Calculated properties

## C7H8O2Te [P-1]
HLE17 results
average electron effective mass: 3.01 mₑ

## BaSrZr2O6 [Amm2]
DFT (PBEsol) results
average electron effective mass: 0.52 mₑ

## BaCF [C2/m], +4.5% shear strain between [100] and [010]
N12 results
average electron effective mass: 0.95 mₑ

## Mg2ZrSnO6 [R3]
TPSS results
average electron effective mass: 0.45 mₑ

## In3GaAl2As5P [Cm]
DFT (r2SCAN) results
average electron effective mass: 0.08 mₑ

## KLaSSe [R3m]
TASK results
average electron effective mass: 0.79 mₑ

## NaCaHfNbO6 [F-43m], lattice parameters set to NaSrHfNbO6 values
DFT (PBEsol) results
average electron effective mass: 0.48 mₑ

## C9H5N [P-1]
r2SCAN+D3(BJ) results
remark: doubtful
average electron effective mass: 2.09 mₑ

## GeSi5 [C222], +3% biaxial (001) strain at constant perpendicular cell length
SG4 results
remark: doubtful: the gap is so narrow that the bands may be inverted
average electron effective mass: 0.26 mₑ

## LiYbSe2 [R-3m]
DFT (PBEsol) results
average electron effective mass: 0.38 mₑ

## NaFeAlH6 [P312], biaxial ε_∥ = -0.75%, (0001) plane
WC results
average electron effective mass: 1.12 mₑ

## Y2ScAlO6 [R-3]
DFT (PBEsol) results
average electron effective mass: 0.83 mₑ

## Ga4AlSb2As3 [Imm2]
AK13 results
average electron effective mass: 0.08 mₑ

## Cd4Se3Te [Cm]
vdW-DF-cx results
average electron effective mass: 0.06 mₑ

## PoSe2 [R-3m]
TASK results
average electron effective mass: 0.14 mₑ

## C12H12N2Te2 [P-1], at 4 GPa
rVV10 results
remark: doubtful: the cell isn't fully relaxed
average electron effective mass: 0.69 mₑ